Simulation summary

## reaction Ru(acac)2(CO)2* → Ru(CH3C(O)CHC(CH2)O)(acac)(CO)2* + H* on Ru(0001) precovered with 15.7 Si per nm², 1.59 nm² cell, acac: acetylacetonate
r²SCAN+rVV10//rev-vdW-DF2 results
remark: this method puts whole depositions too far uphill; an adsorbed state may be short-lived; the search may have missed a lower arrangement of the layer
reaction energy with each species adsorbed separately: -3.19 eV

## Mo(110) (clean surface), reaction SiH3(NiPr2) → SiH2(NiPr2)* + H* (SiH3(NiPr2) = (diisopropylamino)silane) at a full inhibitor layer of (dimethylamino)trimethylsilane (bound by SiMe3(NMe2) → SiC5H14N* + ½ H2; 2.0 per nm²), less one molecule per cell,, slab cell with a surface area of 1.54 nm²
rev-vdW-DF2//r²SCAN+rVV10 results
remark: not checked against measurements; other bonds change too
ΔE, separated reactants → adsorbed products: -4.08 eV